r²SCAN run on Na4SrSI4 (P4/nmm) finished: mass density = 3.73 g cm⁻³, decomposition energy ΔE_d (compound minus competing phases) = 27 meV/atom, atomisation energy per atom = 3.06 eV atom⁻¹
r2SCAN+rVV10 run on TlCaIBr2 (Pnma) finished: mass density = 5.06 g cm⁻³, decomposition energy ΔE_d (compound minus competing phases) = 31 meV/atom, atomisation energy per atom = 3.43 eV atom⁻¹
PBE run on CsTl4Cl5 (P4/m) finished: mass density = 5.92 g cm⁻³, decomposition energy ΔE_d (compound minus competing phases) = 51 meV/atom, atomisation energy per atom = 2.78 eV atom⁻¹
r²SCAN run on CsMnTcF6 (Imma) finished: mass density = 4.36 g cm⁻³, decomposition energy ΔE_d (compound minus competing phases) = 102 meV/atom, atomisation energy per atom = 4.37 eV atom⁻¹